First-principles data

## monoclinic Cu2CdSnO4 (copper cadmium tin oxide) in C2/m, +1% (001) biaxial strain
PBE+D3(BJ) results
elastic strain energy: 1.834 meV per atom
direction-averaged in-plane stress σip (positive for tension): 2.017 GPa

## tetragonal Zr2GeSiO8 in I-4
PBE results
remark: doubtful
effective mass of electrons: 1.37 m0

## hexagonal HfTiN2 (hafnium titanium nitride) in P-6m2
PET-MAD-S 1.6 (machine-learned potential) results
volume per atom: 10.5 Å³ per atom

## hexagonal LaNiAl intermetallic in P-62m
PBEsol results
electronic DOS in a window of about ±0.2 eV centered on the Fermi energy: 0.741 states/eV per atom

## rhombohedral AlLaO3 in R-3c, under 2 GPa
PBE results
calculated energy band gap: 4.03 eV
experiment: AlLaO3 (perovskite, R-3c) at ambient pressure: band gap 5.6 eV

## rhombohedral Y3Sc4N7 (yttrium scandium nitride) in R3m
SCAN results
calculated min. direct gap: 1.090 eV

## orthorhombic BaHg2SnSe4 (barium mercury tin selenide) in I222
PET-OMat-S (machine-learned potential) results
lowest q = 0 optical phonon frequency ν_opt (minus sign if imaginary): 20.66 1/cm

## Heusler TiFe2Sn in Fm-3m
PBEsol results
remark: without LO-TO splitting
highest phonon wavenumber at q = 0 (without LO–TO splitting): 272 1/cm